DFT results

compound  symmetry  method  magnetic energy difference ΔE = E<sub>other</sub> − E<sub>FM</sub> (lowest-energy other order) [meV per magnetic atom]
BiMnTaO6  P-31c  r2SCAN+U  -1